Simulation summary

the (11-20) AuAgCuIn surface [P3m1] (8.9 Å film) was studied in r²SCAN (remark: doubtful), where its DOS near E<sub>F</sub> (about ±0.2 eV) equals 0.360 states/eV per atom. Within HSE06, Cu-site Sn in lanthanum cuprate (La<sub>2</sub>CuO<sub>4</sub>) [Cmce] (1 in 4) is found to have a DOS near E<sub>F</sub> (about ±0.4 eV) of 0.080 states/eV per atom.